Calculated properties

formula  space group  method  remark  excess enthalpy over a mechanical mixture of Cmcm Hf$_{3}$AlP and Cmcm Hf$_{3}$InP [meV per atom]
Al1 Hf6 In1 P2  Amm2  r2SCAN+SOC  doubtful: it includes the strain energy of another functional's geometry  -4.253